First-principles data

* In₂Ru₂Y₅ (Cmce, no. 64): r2SCAN meta-GGA volume-specific absorption cross-section σ_abs/V of a small sphere in H₂O (400–700 nm) 16 μm²/μm³, volume-specific absorption cross-section σ_abs/V of a small sphere in H₂O (700–1350 nm) 4.5 μm²/μm³
* PdCa₃Ba (I4mm, no. 107): r2SCAN+rVV10 volume-specific absorption cross-section σ_abs/V of a small sphere in H₂O (400–700 nm) 51 μm²/μm³, volume-specific absorption cross-section σ_abs/V of a small sphere in H₂O (700–1350 nm) 7.5 μm²/μm³
* CoCrTa (Imma, no. 74): r2SCAN meta-GGA volume-specific absorption cross-section σ_abs/V of a small sphere in H₂O (400–700 nm) 9.7 μm²/μm³, volume-specific absorption cross-section σ_abs/V of a small sphere in H₂O (700–1350 nm) 3.6 μm²/μm³
* PbAu₃Pd₄ (I4/mmm, no. 139): r2SCAN meta-GGA volume-specific absorption cross-section σ_abs/V of a small sphere in H₂O (400–700 nm) 20 μm²/μm³, volume-specific absorption cross-section σ_abs/V of a small sphere in H₂O (700–1350 nm) 4.8 μm²/μm³
* Al₂ZnPd₂ (P4/mbm, no. 127): r2SCAN meta-GGA volume-specific absorption cross-section σ_abs/V of a small sphere in H₂O (400–700 nm) 12 μm²/μm³, volume-specific absorption cross-section σ_abs/V of a small sphere in H₂O (700–1350 nm) 6.2 μm²/μm³
* InAg₂Ca₅ (I4/mcm, no. 140): r2SCAN meta-GGA volume-specific absorption cross-section σ_abs/V of a small sphere in H₂O (400–700 nm) 48 μm²/μm³, volume-specific absorption cross-section σ_abs/V of a small sphere in H₂O (700–1350 nm) 5.1 μm²/μm³
* CuIrLaGe₂ (I4̄m2, no. 119): r2SCAN meta-GGA volume-specific absorption cross-section σ_abs/V of a small sphere in H₂O (400–700 nm) 17 μm²/μm³, volume-specific absorption cross-section σ_abs/V of a small sphere in H₂O (700–1350 nm) 8.7 μm²/μm³
* PdNi₄Ta (F4̄3m, no. 216): r2SCAN meta-GGA volume-specific absorption cross-section σ_abs/V of a small sphere in H₂O (400–700 nm) 11 μm²/μm³, volume-specific absorption cross-section σ_abs/V of a small sphere in H₂O (700–1350 nm) 3.2 μm²/μm³